DFT results

r2SCAN+rVV10 gives 1,2,4-triazole adsorbed on bare Ru(0001) (molecular adsorption, coverage 0.99 nm⁻²) a Q_Bader(adsorbate), net of -0.53 e and an adsorption-induced work function change of -0.85 eV.

r2SCAN + a Boltzmann size-effect model gives L21 AlZrCu₂ (monocrystalline, zero surface specularity, mean over crystallographic orientations) (remark: not checked against measurements; its bulk resistivity comes from a calculation that missed its lab check) a thin-film resistivity at 295 K and 5 nm thickness of 28.9 micro-ohm cm, a thin-film resistivity at 295 K and 10 nm thickness of 22.8 micro-ohm cm, a thin-film resistivity at 295 K and 20 nm thickness of 19.6 micro-ohm cm and a thin-film resistivity at 295 K and 50 nm thickness of 17.9 micro-ohm cm.